Task: estimate the r2SCAN+rVV10 result for CF2 adsorbed on bare monoclinic HfO2(001) (coverage 0.95 per nm², reacted: split into CF (on Hf and O) and F (on Hf), 1 C-F bond opened) (remark: the surface is metastable, as it has a lower form).
Answer: shortest bond from adsorbate C to surface Hf 2.43 Å, shortest bond from adsorbate F to surface Hf 2.12 Å and shortest bond from adsorbate C to surface O 1.24 Å

Q: What does rev-vdW-DF2 give for CH2NH adsorbed on Hf/N-terminated HfN(100)?
A: The shortest bond from adsorbate C to surface Hf is 2.35 Å, the shortest bond from adsorbate N to surface Hf is 2.05 Å, the C-H bond length within the adsorbate is 1.11 Å, the C-N bond length within the adsorbate is 1.48 Å and the N-H bond length within the adsorbate is 1.02 Å.